DFT results

When MnFeP2O8 [Pmn2_1] (at 600 K) is calculated with r²SCAN+U, the lattice thermal conductivity is 2.5 W/(m K), the isotopically pure lattice thermal conductivity is 2.5 W/(m K), the lattice thermal conductivity in 100 nm grains is 2.2 W/(m K), the lattice thermal diffusivity is 0.81 mm²/s, the isochoric heat capacity is 3.10 MJ/(m³ K) and the heat capacity weighted anharmonic linewidth percent of frequency is 4.6.